DFT results

At the GFN1-xTB (tight binding) level, PbSi5C6 (P3m1) shows a volume of 12.2 Å³ per atom.